Computed values

r2SCAN run on monoclinic La₄CoAu [#15] finished: magnitude of C_Q(Au) = 58.1 MHz, highest ν_NQR(Au) = 32.3 MHz
rev-vdW-DF2 run on body-centered cubic Rb (remark: from a calculation that gave no moduli) finished: elastic tensor component C11 = 3.4 GPa, elastic tensor component C12 = 2.9 GPa, elastic tensor component C13 = 2.9 GPa, elastic tensor component C33 = 3.4 GPa, elastic tensor component C44 = 2.1 GPa, elastic tensor component C66 = 2.1 GPa [lab value: C11 2.96 GPa (bcc), C12 2.5 GPa (cubic, single crystal, 170 K), C44 1.7 GPa (bcc, 298 K)]
r2SCAN run on rhombohedral Sc₄CoRhCu₂ [#166] finished: Curie-Weiss temperature θ_CW = 144 K
HSE06 run on a-Y₂O₃, V_{O} (remark: this method missed its lab check; a learned potential made the glass) finished: σ[ε_vert(-1→0) − E_VBM] over sites = 0.39 eV